## bare RuAl(110), surface Al atom (bonded to 6 Ru and 3 Al, and to Cl of the adsorbate; level with the adsorbate-free surface's top heavy atom) beside reacted SiMe3Cl (split into C2H6Si (on Ru), CH3 (on Ru) and Cl (on Al and Ru)), coverage 1.00 per nm²
r2SCAN+rVV10 results
remark: other products may be lower
shortest Al-Ru bond distance: 2.53 angstrom
length of the longest aluminum–ruthenium bond: 2.68 angstrom
smallest bond length d(Al–Al): 2.91 angstrom
maximum bond distance r_max(Al–Al): 2.99 angstrom
Al–Cl(ads) bond length: 2.47 angstrom